Within r2SCAN+rVV10, the band of the bend of OH bonded to Hf and Si (one mode per cell) at the reacting site after the step O-HfBr3* + H2O → O-HfBr2(OH)* + HBr (earlier: HfBr4 binds at O-H and loses Br as HBr) on α-cristobalite SiO2(101) surface with 4.9 single silanol groups per nm² (1.6 nm² cell) (remark: not checked against measurements; the product may have lower forms) is found to have an infrared intensity I⊥ (per cell, field perpendicular to the surface plane) of 21 km/mol.